Simulation summary

Al₄PAsSb₂ (space group R3m), Ge_{P} center, 1 of 4 replaced / DFT-PBE / lattice constant a 4.183 Å / lattice constant c 41.55 Å / mean distance from the doped site to its 4 nearest neighbours 2.486 Å / change in volume per atom 0.673 %
In₂AlGaN₄ (space group Pm) / rSCAN (remark: doubtful: it includes the strain energy of another functional's geometry) / energy of mixing from InGaN2 and InAlN2 in the Pmn21 structure 1.187 meV/atom